DFT results

I4/mcm Ta2Ni(110) on R3m GeTe(11-20) by r2SCAN+rVV10 with HSE06 band edges (remark: this method failed a lab check: a barrier's change between two metals on one substrate) → ΦBn 0.818 eV
ZnGeP2 (110) on a CuInS2 (110) substrate by r2SCAN+rVV10 → interface separation energy 1.62 J m-2, minimum distance across the interface d_min 2.24 angstrom, interfacial dipole 0.121 eV
I4/mcm Ba3TiS5(001) on I-4 Cu2ZnSnSe4(001) by r2SCAN+rVV10 → interface separation energy 1.20 J m-2, minimum distance across the interface d_min 2.19 angstrom, interfacial dipole -0.944 eV
Ta2C (0001) on a Zn2SnO4 (101) [spinel (111)] substrate by r2SCAN+rVV10 (remark: this method failed a lab check: work of separation) → interface separation energy 2.80 J m-2
Sr4P2O (001)/Li2Te (110) interface, lattice match 2 by r2SCAN+rVV10 with HSE06 band edges → valence band step from the substrate to the film 1.51 eV, conduction band step from the substrate to the film 0.499 eV
Rb2Se3 (110)/GeSe (100) interface by r2SCAN+rVV10 with HSE06 band edges → valence band step from the substrate to the film -0.334 eV, conduction band step from the substrate to the film -0.121 eV
MoN (10-10) deposited on SrTiN2 (001) by r2SCAN+rVV10 with HSE06 band edges (remark: this method failed a lab check: a barrier's change between two metals on one substrate) → ΦBn 0.0281 eV, ΦBp 1.89 eV
TiN (100) on a Sb2Te3 (0001) substrate by r2SCAN+rVV10 → minimum distance across the interface d_min 3.06 angstrom, interfacial dipole -1.31 eV
I4/mcm Ta5Ge3(110) on Fd-3m C(110) by r2SCAN+rVV10 with HSE06 band edges (remark: this method failed a lab check: a barrier's change between two metals on one substrate) → ΦBn 4.31 eV, ΦBp 0.991 eV
NbP (001) deposited on BaO2 (001) by r2SCAN+rVV10 with HSE06 band edges (remark: this method failed a lab check: a barrier's change between two metals on one substrate) → ΦBn 3.14 eV, ΦBp 0.718 eV
Fm-3m Pt(111) on I4/mmm Sr4P2O(001), fit 2 by r2SCAN+rVV10 → minimum distance across the interface d_min 2.37 angstrom, interfacial dipole 3.26 eV
SrMg2N2 (0001)/GaAs (110) interface by r2SCAN+rVV10 with HSE06 band edges → valence band step from the substrate to the film 0.146 eV, conduction band step from the substrate to the film 1.79 eV
β-(AlxGa1−x)2O3 (x = 0.25)/β-AlxIn1−xGaO3 (x = 0.75) heterojunction grown on β-Ga2O3(010) by a dielectric-dependent hybrid + spin-orbit coupling → conduction band step from the first layer to the second layer 0.0482 eV, calculated energy gap of the first layer 5.44 eV, calculated energy gap of the second layer 5.54 eV
LaMg3 (110) deposited on InSe (0001) [P-6m2], lattice match 2 by r2SCAN+rVV10 with HSE06 band edges (remark: this method failed a lab check: a barrier's change between two metals on one substrate) → ΦBn 0.639 eV, ΦBp 0.462 eV
HfS2 (0001) on an InN (0001)A substrate by r2SCAN+rVV10 → interface separation energy 1.10 J m-2, minimum distance across the interface d_min 1.70 angstrom
Ar (110)/LuNbO4 (010) interface by r2SCAN+rVV10 with HSE06 band edges → valence band step from the substrate to the film -2.43 eV, conduction band step from the substrate to the film 2.78 eV
Pm-3m CoGa(110) on P63/mmc Er(10-11), fit 4 by r2SCAN+rVV10 → interface separation energy 3.13 J m-2, minimum distance across the interface d_min 2.53 angstrom, work function difference (film minus the substrate) 1.65 eV
interface between HfMn and a-HfO2 by r2SCAN with HSE06 band edges (remark: a learned potential made the glass; doubtful) → ΦBp 4.28 eV
AgI (110)/CuInS2 (110) interface, lattice match 2 by r2SCAN+rVV10 with HSE06 band edges → valence band step from the substrate to the film -0.396 eV, conduction band step from the substrate to the film 0.691 eV
SiH on MoSe2 by r2SCAN+rVV10 → interlayer binding energy per unit area 9.85 meV Å⁻², interlayer separation 2.76 angstrom, interfacial dipole -0.0334 eV
cubic GaN (110) on an In4Te3 (010) substrate by r2SCAN+rVV10 → interface separation energy 0.654 J m-2, minimum distance across the interface d_min 2.24 angstrom, interfacial dipole 0.531 eV
BaTe3 (100)/TiO2 (101) [P4_2/mnm] interface by r2SCAN+rVV10 with HSE06 band edges → valence band step from the substrate to the film 2.28 eV, conduction band step from the substrate to the film 0.284 eV
Rh (111) deposited on InS (010), lattice match 2 by r2SCAN+rVV10 with HSE06 band edges (remark: this method failed a lab check: a barrier's change between two metals on one substrate) → ΦBn 0.375 eV, ΦBp 1.51 eV
Ti3B4 (001) on a Cu (111) substrate by r2SCAN+rVV10 → interface separation energy 3.17 J m-2, minimum distance across the interface d_min 2.43 angstrom, work function difference (film minus the substrate) -1.12 eV
F-43m InP(110) on Cc Cu2SiS3(010) by r2SCAN+rVV10 → interface separation energy 0.648 J m-2, minimum distance across the interface d_min 2.18 angstrom, interfacial dipole -0.496 eV
CdAs2 (110)/trigonal SiO2 (10-10) interface by r2SCAN+rVV10 with HSE06 band edges → valence band step from the substrate to the film 3.44 eV, conduction band step from the substrate to the film -3.52 eV
BaF8Y2 (#12) by r2SCAN meta-GGA → shear modulus 38 GPa, Young's modulus E 99 GPa
AlSb (110)/Cu2O (110) interface by r2SCAN+rVV10 with HSE06 band edges → valence band step from the substrate to the film 0.867 eV, conduction band step from the substrate to the film 0.470 eV
SrSiO3 (100) on a Ba2ZnSb2 (010) substrate, lattice match 2 by r2SCAN+rVV10 → interface separation energy 0.585 J m-2, minimum distance across the interface d_min 2.55 angstrom, interfacial dipole -1.36 eV
RbSmS2 (10-14)/tetragonal BaTiO3 (210) interface by r2SCAN+rVV10 with HSE06 band edges (remark: 4f levels left out) → valence band step from the substrate to the film 1.13 eV, conduction band step from the substrate to the film 0.936 eV
hexagonal MoTe2 (0001) on a Ba2ZnN2 (001) substrate by r2SCAN+rVV10 → interface separation energy 0.605 J m-2, minimum distance across the interface d_min 3.64 angstrom, interfacial dipole 2.65 eV
Al (111) on an ErSb (100) substrate by r2SCAN+rVV10 → interface separation energy 1.02 J m-2, minimum distance across the interface d_min 2.82 angstrom, work function difference (film minus the substrate) -0.0420 eV